First-principles data

r2SCAN+rVV10 gives Bi_3 cluster on monolayer MoSe2 (energetically preferred 3D or upright adsorption geometry) a minimum Bi–Bi distance within the cluster of 2.86 Å, a closest contact with a surface Se atom of 3.51 Å, a net Bader charge of the cluster of 0.18 e, a sum of the Hirshfeld spin moments of the cluster atoms of 2.5 Bohr magnetons and a cluster–support adhesion energy, E_adh (gas-phase cluster fixed in the adsorbed geometry as reference, positive for binding) of 0.67 eV. PBEsol ΔSCF on r2SCAN+rVV10 geometries predicts that a C atom (in C6H15O6Si; bonded to H, 2 O and C) of the adsorbed product of the step O-Si(OEt)3* + O3 → O-Si(OEt)2(OCHMe-OOOH)* (earlier: Si(OEt)4 binds at O-H and loses OEt as EtOH) on hydroxylated α-cristobalite SiO2(101) (single silanols, 4.9 OH/nm²) (at a coverage of 0.61/nm²) (remark: its lab check passed, but had no case like this; the product may have lower forms) has a BE(C 1s) relative to E_vac of the surface prior to adsorption (single-line experimental calibration) of 294.03 eV.